Calculated properties

Within PBEsol on HSE06 geometries, C at the O position adjacent to W at the Hf position in baddeleyite-type HfO2 (charge -1, spin 1/2, on the O site with 4 Hf at a mean 2.20 Å, about C1 symmetry, nucleus: Hf with 7 O at 2.04 to 2.27 Å, 3.43 Å from the atom with the most spin) is found to have a N↑ − N↓ in the atom's Voronoi cell of 0.006 electrons.